r²SCAN+rVV10 gives AuRuF7 (P-1) a formation enthalpy of -1.55 eV atom⁻¹.
DFT-r2SCAN gives the (301) face of Ge3N4 (germanium nitride) (Pnma) an IP of 6.13 eV.
DFT-r2SCAN gives CrFeMnLaN4 (P1) (ISPIN = 1) a formation enthalpy of -0.44 eV atom⁻¹.
r²SCAN+U+rVV10 gives Fe4SiCl12F4 (F-43m) a crystal density of 2.54 g/cc and an energy above the convex hull of competing phases of 93 meV atom⁻¹.